First-principles data

| formula | space group | system | functional | result | lab value |
|---|---|---|---|---|---|
| KZn₂Sb₂ | I4/mmm | - | r2SCAN+rVV10 | formation energy from the elements -0.3 eV/atom | - |
| Mg2VReO6 | R3 | - | r2SCAN | density 6.18 g/cm^3; energy relative to competing phases 100 meV per atom; atomisation energy per atom 5.68 eV/atom | - |
| MgVB<sub>4</sub> (magnesium vanadium boride) | Immm | non-spin-polarized | r2SCAN | modulus of rigidity (G) 209 GPa; Young's modulus (Y) 475 GPa | - |
| AsI<sub>3</sub> | R-3 | - | HSE06+D3 | calculated band-gap energy 2.8 eV | band gap = 2.54 eV (single crystal, linear extrapolation to 0 K) |
| La<sub>5</sub>Sb<sub>2</sub>As<sub>2</sub>Te | P6<sub>3</sub>/mmc | - | r2SCAN | modulus of rigidity (G) 34 GPa; Young's modulus (Y) 86 GPa | - |
| Cs2AgSr2I5 | P4/mmm | - | HSE06 | calculated smallest valence-to-conduction band separation at the same k-point 2.39 eV | - |
| Ag<sub>2</sub>CdSiPo<sub>4</sub> | I-4 | - | r2SCAN+rVV10 | net magnetic moment μ 0.0 μB/atom | - |
| L21 Ni<sub>2</sub>VGa | - | - | PBE | calculated band-gap energy 0.0 eV | - |
| CaCuFe<sub>2</sub>O<sub>5</sub> (calcium copper iron oxide) | Cmcm | - | r2SCAN | largest atomic magnetic moment 3.74 Bohr magnetons; magnetic polarization J 0.00 T; ferromagnetic stabilization energy relative to the lowest competing magnetic order -62 meV per magnetic atom | - |
| K3Co4O8 | P4mm | - | r2SCAN+U | V/N 15 Å³/atom | - |
| Ca<sub>3</sub>Mg<sub>3</sub>Sb<sub>4</sub> (calcium magnesium antimonide) | R3m | - | r2SCAN | V/N 29 Å³/atom | - |
| Ag<sub>2</sub>HgS<sub>2</sub> (silver mercury sulfide) | C2/m | - | HSE06 | calculated band-gap energy 1.3 eV | - |
| ZnHfN2 | I-42d | - | r2SCAN | net magnetic moment μ 0.0 μB/atom | - |
| In<sub>2</sub>HfWO<sub>8</sub> (indium hafnium tungsten oxide) | P1 | - | r2SCANh | V/N 12 Å³/atom | - |
| PdMoF<sub>8</sub> (palladium molybdenum fluoride) | Ima2 | - | r2SCAN+U | formation energy from the elements -2.1 eV/atom | - |
| Li<sub>2</sub>BO | P-3m1 | - | PBE | V/N 7 Å³/atom | - |
| ZnBeSe2 | P63mc | - | r2SCAN | V/N 20 Å³/atom | - |
| YAuIn | P-62m | - | r2SCAN | density 9.74 g/cm^3; energy relative to competing phases -75 meV per atom; atomisation energy per atom 4.18 eV/atom; density of states at the Fermi level 0.34 per eV per atom | - |
| CaMn<sub>2</sub>PdO<sub>6</sub> (calcium manganese palladium oxide) | Cmmm | - | r2SCAN+U | net magnetic moment μ 0.0 μB/atom | - |
| La2Zn15Ga2 | R-3m | - | r2SCAN | density 7.43 g/cm^3; energy relative to competing phases 41 meV per atom; atomisation energy per atom 2.17 eV/atom; density of states at the Fermi level 0.21 per eV per atom | - |
| CdVF4 | P21/c | - | r2SCAN+U | V/N 14 Å³/atom | - |
| Ca<sub>2</sub>MnGe<sub>2</sub> (calcium manganese germanide) | Cmcm | - | r2SCAN | density 4.10 g/cm^3; energy relative to competing phases 16 meV per atom; atomisation energy per atom 3.69 eV/atom; density of states at the Fermi level 0.26 per eV per atom | - |
| Li<sub>4</sub>BiSe<sub>2</sub>I<sub>3</sub> | P3m1 | - | HSE06 | calculated band-gap energy 1.8 eV | - |
| CaRh<sub>2</sub>IrB<sub>2</sub> (calcium rhodium iridium boride) | Cmmm | - | r2SCAN | formation energy from the elements -0.7 eV/atom | - |